MACE-MPA-0 (machine-learned potential) predicts that monoclinic Al4BaSe7 (C2/c) has a formation energy of -1.07 eV/atom.